Calculated properties

orthorhombic Pca2₁ HfO₂, -1% biaxial strain in the (011) plane of the film by r2SCAN+rVV10 => cell volume normalized per cation site 32.73 Å3, mean polar off-site displacement of the anion sublattice from fluorite 0.292 Å, σin-plane, mean (+ tensile, − compressive) -4.1 GPa
titanium-doped Hf₀.₅Zr₀.₅O₂, orthorhombic, space group Pbcn (No. 60), 37.5% cation-site doping, relaxed lattice parameters and positions (zero stress), one Ti₁₂Hf₁₀Zr₁₀O₆₄ SQS, no configurational averaging by r2SCAN+rVV10 => cell volume normalized per cation site 34.29 Å3
layered hexagonal phase of GaN with a scandium cation fraction of 41.7%, constrained to stay flat, relaxed lattice parameters and positions (zero stress), one Ga₂₈Sc₂₀N₄₈ SQS, no configurational averaging by r2SCAN+rVV10 => cell volume normalized per cation site 23.78 Å3, unit-cell c/a ratio 1.295
polar o-ZrO₂ with 6.25% of the cations replaced by Y and 1.56% of the O sites left vacant as compensation, in-plane cell vectors of the polar phase's (001) plane scaled by -3% biaxial strain, own orientation of lowest energy, one special quasi-random Zr₃₀Y₂O₆₃ cell by r2SCAN+rVV10 => cell volume normalized per cation site 33.69 Å3, σin-plane, mean (+ tensile, − compressive) -5.1 GPa
Hf₀.₅Zr₀.₅O₂ (polar orthorhombic, No. 29) doped with Lu and Ta on 3.12% and 3.12% of the cation sites respectively, stress-free, single Hf₁₅Zr₁₅LuTaO₆₄ special quasirandom structure, collective polarization reversal through the nonpolar tetragonal intermediate by r2SCAN+rVV10 => volume per cation site (TS) 33.59 Å3, theoretical energy band gap (at the transition state) 4.30 eV
antipolar orthorhombic (Pbca) HfO2 with Ni on 6.25% of the cation sites and compensating vacancies on 3.12% of the O sites, stress-free, one quasi-random Hf30Ni2O62 cell by r2SCAN+rVV10 => cell volume normalized per cation site 32.80 Å3, total spin moment of the supercell, FM-initialized 4 μB
antipolar orthorhombic (Pbca) ZrO2 with Ca on 3.12% of the cation sites and compensating vacancies on 1.56% of the O sites, clamped to the polar phase's (111) plane at +1% biaxial strain, in its own lowest orientation, one quasi-random Zr31CaO63 cell by r2SCAN+rVV10 => cell volume normalized per cation site 34.36 Å3, σin-plane, mean (+ tensile, − compressive) 4.6 GPa
P21/c monoclinic phase of Hf₀.₅Zr₀.₅O₂ with Al dopants at 6.25% of cation sites and charge-neutralizing O vacancies at 1.56% of sites, in-plane cell vectors of the polar phase's (001) plane scaled by -3% biaxial strain, own orientation of lowest energy, one special quasi-random Hf₁₅Zr₁₅Al₂O₆₃ cell by r2SCAN+rVV10 => cell volume normalized per cation site 33.06 Å3, σin-plane, mean (+ tensile, − compressive) -12.6 GPa
layered hexagonal GaN co-doped with 8.33 cat% Zn and 4.17 cat% Ta, held flat, relaxed lattice parameters and positions (zero stress), one Ga₄₂Zn₄Ta₂N₄₈ SQS, no configurational averaging by r2SCAN+rVV10 => cell volume normalized per cation site 22.50 Å3, unit-cell c/a ratio 1.425
selenium-substituted ZnO in the wurtzite structure at an anion-site concentration of 8.33%, relaxed lattice, Zn₄₈O₄₄Se₄ simulation cell by r2SCAN+rVV10 => cell volume normalized per cation site 24.72 Å3, unit-cell c/a ratio 1.614, mean wurtzite u value 0.3789
cation-vacancy-compensated O-doped zinc blende GaN (O on 12.5% of anion sites, vacancies on 4.17% of cation sites), relaxed lattice, Ga₄₆N₄₂O₆ simulation cell by r2SCAN+rVV10 => cell volume normalized per cation site 22.54 Å3
polar o-Hf₀.₅Zr₀.₅O₂ with 3.12% of the cations replaced by Ca and 1.56% of the O sites left vacant as compensation, (001) film, +1% epitaxial strain, one Zr₁₆Hf₁₅CaO₆₃ SQS supercell by r2SCAN+rVV10 => cell volume normalized per cation site 34.15 Å3, mean polar off-site displacement of the anion sublattice from fluorite 0.266 Å, σin-plane, mean (+ tensile, − compressive) 4.4 GPa
ZrO₂ (polar orthorhombic, No. 29) doped with Y and Nb on 6.25% and 6.25% of the cation sites respectively, (001) film, 0% epitaxial strain, one Zr₂₈Y₂Nb₂O₆₄ SQS supercell by r2SCAN+rVV10 => cell volume normalized per cation site 34.04 Å3, mean polar off-site displacement of the anion sublattice from fluorite 0.284 Å, σin-plane, mean (+ tensile, − compressive) 0.0 GPa
wz-AlN:Mg,Zr with 25% Mg and 25% Zr as percentages of all cation sites, relaxed lattice parameters and positions (zero stress), one Al₂₄Mg₁₂Zr₁₂N₄₈ SQS, no configurational averaging by r2SCAN+rVV10 => cell volume normalized per cation site 24.03 Å3, unit-cell c/a ratio 1.503, mean wurtzite u value 0.4010
wz-AlN:Ca,Zr with 16.7% Ca and 16.7% Zr as percentages of all cation sites, cell relaxed to zero stress, single Al₃₂Ca₈Zr₈N₄₈ SQS, lowest-energy polarization inversion path found with no imposed uniformity, 48 f.u. by r2SCAN+rVV10 => volume per cation site (TS) 24.90 Å3, c/a at the transition state 1.603, theoretical energy band gap (at the transition state) 2.30 eV
polar orthorhombic (Pca21) HfO2 with Si on 6.25% of the cation sites, (111) film at +2% biaxial strain, one quasi-random Hf30Si2O64 cell, uniform polarization reversal with the polar and spacer layers swapping roles by r2SCAN+rVV10 (remark: the polar phase is strongly distorted; another path to the same state is lower) => volume per cation site (TS) 34.55 Å3, theoretical energy band gap (at the transition state) 5.26 eV